formula  system  method  remark  Arrhenius desorption activation energy of the intact molecule at 250 °C [eV]  log10 of the molecular desorption rate constant in s⁻¹ at 150 °C  log10 of the molecular desorption rate constant in s⁻¹ at 250 °C  log10 of the molecular desorption rate constant in s⁻¹ at 350 °C
amorphous SiO2 with 4.1 OH/nm²  bis(tert-butylimido)bis(dimethylamido)molybdenum adsorbed on a full inhibitor layer of acetic acid (bound by AcOH + OH* → C2H3O2* + H2O; 3.4 per nm²), simulation cell cross-section 1.45 nm²  transition-state theory on HSE06-D3(BJ)//r2SCAN+rVV10  not checked against measurements; one patch of a glass that a learned potential made; the slab has a lower form; with estimated vibrations  0.81  10.0  11.9  13.1